According to r2SCAN, W on Si's site at the C core of the basal 30° Shockley partial in carborundum in P63mc (4H polytype, Burgers vector 1/3⟨1-100⟩, line along ⟨11-20⟩, glide plane (0001), core structure: glide set, with its core atoms paired along the line, one defect per 12.3 Å of line) has a distance from W to its nearest atom (in the bulk, charge +1) of 1.98 Å, a Löwdin charge of W (in the bulk, charge +1) of 1.18 e and a Hirshfeld moment of W (in the bulk, charge +1) of 0.67 μB.

At the r2SCAN level, W on Hf's site at the I2 stacking fault on (0001) in hafnium metal in P63/mmc shows a distance from W to its nearest atom (on the site nearest the fault plane) of 3.067 Å, a distance from W to its nearest atom (far from the fault) of 2.952 Å and a relaxation volume (far from the fault) of -7.6 Å³.